First-principles data

monoclinic Ba$_3$ScSb$_3$ (P2$_1$/c) / HSE06 / calculated band gap 1.60 eV
monoclinic LiGaAs$_2$O$_7$ (C2) / HSE06 / calculated band gap 5.03 eV
BaYAuSe2S (Cmcm) / HSE06 / calculated band gap 1.97 eV
RbPCl₄ (C2/m, No. 12) / HSE06 / calculated band gap 4.42 eV
BaMoF7 (P21/m) / HSE06 / calculated band gap 2.06 eV
Ni8AlP2 (Immm) / r2SCAN / calculated band gap 0.00 eV
monoclinic SrMgCo$_2$F$_8$ (P2/m) / HSE06 / calculated band gap 5.19 eV
rhombohedral Sr$_2$BiI (R$\bar{3}$m) / HSE06 / calculated band gap 1.56 eV
orthorhombic LiNiGeO$_4$ (Imma) / HSE06 / calculated band gap 2.03 eV
LaCeSi (I4/mmm) / r2SCAN / calculated band gap 0.00 eV
UAc₂TlS₆ (R3, No. 146) / HSE06 / calculated band gap 1.82 eV
orthorhombic CsHg$_2$ (Imma) / r2SCAN / calculated band gap 0.00 eV
rhombohedral Zn$_2$InCr$_3$S$_8$ (R$\bar{3}$m) / HSE06 / calculated band gap 2.49 eV
triclinic Sr$_2$Co(SeO$_3$)$_3$ (P$\bar{1}$) / HSE06 / calculated band gap 4.58 eV
triclinic CsNbSeS$_2$ (P$\bar{1}$) / HSE06 / calculated band gap 0.30 eV
orthorhombic Rb$_4$U$_3$O$_{10}$ (Cmmm) / HSE06 / calculated band gap 2.82 eV
trigonal Ba$_3$SnGe$_2$O$_8$ (P$\bar{3}$m1) / HSE06 / calculated band gap 3.47 eV
orthorhombic cobaltic oxide (Co$_2$O$_3$) (Pbca) / r²SCAN+U / calculated band gap 2.27 eV [measured: Co2O3 (phase not stated): band gap 1.8 eV (approximate value)]
LiPbRu2O8 (C2/m) / r2SCAN / calculated band gap 0.00 eV
NaBS2 (R-3c) / HSE06 / calculated band gap 3.49 eV
trigonal CsAgPuCl$_6$ (P$\bar{3}$1c) / HSE06 / calculated band gap 1.83 eV
orthorhombic PbYCuTe$_3$ (Cmcm) / HSE06 / calculated band gap 1.10 eV
tetragonal Co$_2$RuAlC (P4/mmm) / r2SCAN / calculated band gap 0.00 eV
orthorhombic In$_2$HfTeO$_8$ (Cmmm) / r2SCAN / calculated band gap 1.96 eV
orthorhombic NiPd$_3$O$_6$ (Cmmm) / r²SCAN+U / calculated band gap 0.29 eV
KNaPo (Pnma) / HSE06 / calculated band gap 1.94 eV
RbLiNd2Mo4O16 (C2/c) / HSE06 (remark: 4f levels left out) / calculated band gap 4.80 eV
orthorhombic Ca$_2$Ag$_3$Zn (Fmmm) / r2SCAN / calculated band gap 0.00 eV
monoclinic Na$_3$Pr$_2$NdSe$_6$ (C2/m) / r²SCAN+rVV10 (remark: 4f levels left out) / calculated band gap 2.05 eV
NdNaFr₂Br₆ (Fm3̄m, No. 225) / HSE06 (remark: 4f levels left out) / calculated band gap 5.31 eV
trigonal CeCm$_2$O$_6$ (P$\bar{3}$m1) / HSE06 / calculated band gap 0.14 eV
tetragonal Rb$_2$NaHgF$_6$ (I4/m) / HSE06 / calculated band gap 1.40 eV